Calculated properties

monoclinic HfO2 [P21/c], Ni on Hf's site, net spin 2 μB at charge -2 and 1 μB at charge -3
functional: HISS
remark: a lower electronic state was found; such values missed their lab check
Franck–Condon energy EFC in final charge state -2, from the ground-state geometry of initial charge state -3: 1.62 eV
Franck–Condon energy EFC in final charge state -3, from the ground-state geometry of initial charge state -2: 1.49 eV